With LDA, we obtain for the (10-10) surface of Sc2C in P-3m1 (5.7 Å film) (remark: doubtful: it includes the strain energy of another functional's geometry) a surface energy per unit area of 1.86 J m-2.

With vdW-DF-cx, we obtain for the (10-10) surface of Mg6MnGa2 in P-62m (20.8 Å film) (remark: not the ground state; doubtful: it includes the strain energy of another functional's geometry) a surface energy per unit area of 0.90 J m-2.

Calculations on delafossite CuScO₂(112̄0) surface in R3̄m (t_film = 8.0 Å) with vdW-DF3-opt2 (remark: doubtful: it includes the strain energy of another functional's geometry) yield a surface energy per unit area of 1.27 J m-2.

With r²SCAN, we obtain for Bi₂SnZr₆(101̄0) surface in P6̄2m (t_film = 6.7 Å) a surface energy per unit area of 1.36 J m-2.

With r2SCAN+rVV10+SOC, we obtain for Pd₃Mo(112̄0) surface in R3̄m (t_film = 11.0 Å) (remark: doubtful: it includes the strain energy of another functional's geometry) a surface energy per unit area of 2.29 J m-2.

With r²SCAN, we obtain for the (11-20) surface of VMoN2 in P-6m2 (5.6 Å film) a surface energy per unit area of 2.80 J m-2.

Calculations on Ni₃Ta₂(100) surface in P4/nmm (t_film = 7.8 Å) with r²SCAN yield a surface energy per unit area of 3.15 J m-2.

Calculations on Al₂Co₃Ti₅(110) surface in P4/mmm (t_film = 4.0 Å) with r²SCAN (remark: doubtful) yield a surface energy per unit area of 1.96 J m-2.

Calculations on CsHIF₇(100) surface in P1̄ (t_film = 10.2 Å) with r2SCAN+SOC (remark: doubtful: it includes the strain energy of another functional's geometry) yield a surface energy per unit area of 0.18 J m-2.

Calculations on the (110) surface of Pt3Au in Pmmm (6.9 Å film) with r2SCAN+SOC yield a surface energy per unit area of 1.49 J m-2.

With r²SCAN, we obtain for the (110) surface of RhZnSn in F-43m (8.6 Å film) a surface energy per unit area of 1.09 J m-2.

With HSE, we obtain for Mo₈Nb₂Hf(110) surface in C2/m (t_film = 9.3 Å) (remark: doubtful: it includes the strain energy of another functional's geometry) a surface energy per unit area of 3.27 J m-2.

Calculations on the (110) surface of ZnAl3 in P4/mmm (8.0 Å film) with HSE (remark: doubtful: it includes the strain energy of another functional's geometry) yield a surface energy per unit area of 1.01 J m-2.

Calculations on the (100) surface of CsAlH2 in Cmcm (14.8 Å film) with LDA (remark: doubtful: it includes the strain energy of another functional's geometry) yield a surface energy per unit area of 0.37 J m-2.

Calculations on Sc₆SeS₅(010) surface in C2/m (t_film = 11.0 Å) with r²SCAN yield a surface energy per unit area of 1.12 J m-2.

With HSE12s, we obtain for Ru₃Sc₃BP₂(101̄0) surface in P6̄2m (t_film = 5.6 Å) (remark: doubtful: it includes the strain energy of another functional's geometry) a surface energy per unit area of 2.35 J m-2.

Calculations on CoSc₂Si₂(010) surface in C2/m (t_film = 5.9 Å) with MACE-MPA-0 (machine-learned potential) yield a surface energy per unit area of 1.87 J m-2.

Calculations on the (001) surface of FeCoNi in Pnma (11.2 Å film) with HSE (remark: doubtful: it includes the strain energy of another functional's geometry) yield a surface energy per unit area of 1.49 J m-2.

With r²SCAN, we obtain for the (010) surface of Pd5Sn2 in Ibam (12.5 Å film) a surface energy per unit area of 1.48 J m-2.

With vdW-DF, we obtain for GaBiO₃(001) surface in Pcca (t_film = 14.9 Å) (remark: doubtful: it includes the strain energy of another functional's geometry) a surface energy per unit area of 1.32 J m-2.

Calculations on Ru₂LaSb₂(101) surface in I4/mmm (t_film = 8.2 Å) with GGA-PBEsol yield a surface energy per unit area of 1.40 J m-2.

With MACE-MPA-0 (machine-learned potential), we obtain for the (001) surface of VFe2Pd6 in Fmmm (11.5 Å film) a surface energy per unit area of 1.72 J m-2.

With GGA-PBEsol, we obtain for AuCuCs₂Cl₆(100) surface in I4/mmm (t_film = 7.1 Å) a surface energy per unit area of 0.13 J m-2.

With PET-OMat-S (machine-learned potential), we obtain for D019 SnNi₃(0001) surface (t_film = 4.2 Å) a surface energy per unit area of 1.33 J m-2.